With HSE06 hybrid DFT, we obtain for phosphorus on the sulfur site (PS) (site 4 of 4) in triclinic thallium antimony sulfide (on 1 of 16 sublattice sites) (remark: doubtful: it includes the strain energy of another functional's geometry) a ΔE_sub of 2.28 eV.

Calculations on O substituting for N (site 1 of 4) in Sn3Ge2SiN8 (R3m) (1 in 32) with HSE06 hybrid DFT (remark: doubtful: it includes the strain energy of another functional's geometry) yield a ΔE_sub of -1.49 eV.

Calculations on magnesium on the lithium site (MgLi) in cubic Rb2LiCdF6 (Fm-3m) (on 1 of 4 sublattice sites) with MACE-MPA-0 (machine-learned potential) yield a ΔE_sub of -5.34 eV.

Calculations on nickel on the copper site (NiCu) in tetragonal UCuAs2 (P4/nmm) (on 1 of 8 sublattice sites) with MACE-MPA-0 (machine-learned potential) yield a ΔE_sub of -0.46 eV.

Calculations on scandium on the hafnium site (ScHf) in cubic HfIrCu4 (F-43m) (on 1 of 4 sublattice sites) with GGA-PBEsol yield a ΔE_sub of 0.29 eV.

Calculations on Sb substituting for Se (site 3 of 4) in SnGeSe4 (P1) (1 in 24) with DFT-LDA (remark: doubtful) yield a ΔE_sub of 0.80 eV.

Calculations on Bi substituting for Sn in SnSiC2 (R3m) (1 in 7) with PBEsol+D3(BJ) (remark: doubtful: it includes the strain energy of another functional's geometry) yield a ΔE_sub of 1.94 eV.

With r2SCAN+D3(BJ), we obtain for indium on the zirconium site (InZr) in trigonal ZrSnPtS6 (P3m1) (on 1 of 4 sublattice sites) a ΔE_sub of 4.71 eV.

Calculations on gold on the palladium site (AuPd) in cubic Pd3In7 (Im-3m) (on 1 of 12 sublattice sites) with BEEF-vdW (remark: doubtful: it includes the strain energy of another functional's geometry) yield a ΔE_sub of 0.77 eV.

Calculations on palladium on the gallium site (PdGa) in α-silver gallium oxide (on 1 of 7 sublattice sites) with GGA-PBEsol yield a ΔE_sub of 4.24 eV.

With HSE06 hybrid DFT, we obtain for palladium on the rhodium site (PdRh) in monoclinic IrRh2Co4 (C2/m) (on 1 of 10 sublattice sites) (remark: doubtful: it includes the strain energy of another functional's geometry) a ΔE_sub of -0.21 eV.

With HSE06 hybrid DFT, we obtain for lead on the titanium site (PbTi) (8-fold site) in D88 pentatitanium trisilicide (on 1 of 30 sublattice sites) a ΔE_sub of 4.66 eV.

With PET-OMat-S (machine-learned potential), we obtain for antimony on the tin site (SbSn) (next to 11 Ag and 1 Sn) in monoclinic Ag8Sn3 (C2/m) (on 1 of 9 sublattice sites) a ΔE_sub of 0.16 eV.

With HSE06 hybrid DFT, we obtain for indium on the silicon site (InSi) in monoclinic Y4SiPTe2 (P2/m) (on 1 of 4 sublattice sites) a ΔE_sub of 1.65 eV.

With WC, we obtain for gold on the palladium site (AuPd) in tetragonal PdPtNi2Ge2 (P4mm) (on 1 of 4 sublattice sites) (remark: doubtful: it includes the strain energy of another functional's geometry) a ΔE_sub of 1.45 eV.

Calculations on chlorine on the sulfur site (ClS) (3-fold site) in trigonal LiMn3S4F2 (P-3m1) (on 1 of 12 sublattice sites) with rVV10 yield a ΔE_sub of -0.50 eV.